First-principles data

| crystal | space group | functional | shear modulus μ [GPa] | elastic modulus [GPa] |
|---|---|---|---|---|
| Ti<sub>2</sub>Nb<sub>2</sub>O<sub>9</sub> | Pmmn, no. 59 | DFT (r2SCAN) | 35 | 96 |
| MoTeSe | P-3m1, no. 164 | r2SCAN+rVV10 | 32 | 77 |
| tellurium disulfide | R-3m, no. 166 | r2SCAN+D4 | 17 | 42 |
| Pb<sub>2</sub>Bi<sub>2</sub>O<sub>7</sub> | Cc, no. 9 | DFT (r2SCAN) | 51 | 127 |